At the r²SCAN+rVV10 level, cubic PdP₄F₁₂ (I4̄3m, #217) shows a volume of 15.4 Å³ per atom.
At the r²SCAN+rVV10 level, monoclinic MnPrO₄ (P2₁/c, #14) shows a volume of 13.2 Å³ per atom.
At the hybrid DFT (HSE06) level, orthorhombic La₂NBr₂F (Ibam, #72) shows a volume of 22.4 Å³ per atom.
At the DFT (r2SCAN) level, triclinic CuRuGe₂₄Si₃₂P₆ (P1, #1) shows a volume of 20.7 Å³ per atom.
According to DFT (r2SCAN), ZrNiSb (Pnma) has a volume of 17.8 Å³ per atom.
According to DFT (r2SCAN), cubic GaW₇Ta₂₄ (Fm3̄m, #225) has a volume of 17.3 Å³ per atom.
At the DFT (r2SCAN) level, IrGa4Al (I4/mcm) shows a volume of 16.6 Å³ per atom.
According to DFT (r2SCAN), rhombohedral Ti₁₅CoS₃₂ (R3m, #160) has a volume of 19.4 Å³ per atom.